First-principles data

At the GAM level, the (010) surface of K2PdF3Br (Amm2) (9.9 Å film) shows a calculated lowest direct band-gap energy E_dir of 1.098 eV.

At the MVS level, O replacing F in PrSF (P4/nmm, tetragonal) (x_O = 25%) shows a total magnetization of the cell of 7.002 Bohr magnetons and a largest single-site spin moment (m_max) of 1.738 Bohr magnetons.